DFT results

Q: What does PET-OMat-S (machine-learned potential) give for HfZrNiP (P21/m)?
A: The formation enthalpy is -1.0 eV per atom.

Q: What does DFT-PBEsol give for V$_{Mg}^{0}$ in tetragonal ordered Mg$_{0.8}$Zn$_{0.2}$O (I4/m, tetragonal) (40-atom host supercell, chemical potentials taken from the elemental phases)?
A: The defect formation energy is 7.7 eV.